Calculated properties

## tetragonal GaSn9 in I-4, No. 82, wavelength: 633, thickness: 10
DFT-r2SCAN results
color coordinate a*: 2
b* value: -6
CIELAB chroma C*_ab: 6
solar absorptivity of a planar surface: 57 %
luminous transmittance in daylight (10 nm film): 34 %
hyperbolic bandwidth: 0.00 eV

## trigonal CaGe3Si4 in P-3m1, No. 164
DFT-r2SCAN results
G-modulus: 57 GPa
tensile modulus: 136 GPa

## tetragonal CdZnMn2O4 in I-4, No. 82
r2SCAN+U results
compression modulus: 123 GPa

## monoclinic Tm5S7 in C2/m, No. 12
r2SCAN+rVV10 results
ρ: 6.36 g cm⁻³
energy relative to competing phases: 9 meV per atom
density of states at the Fermi level: 0.22 per eV per atom